Computed values

At the r2SCAN meta-GGA level, Rh5Ti in Cmmm (under 5 GPa) shows an atomic volume of 13.6 Å3/atom.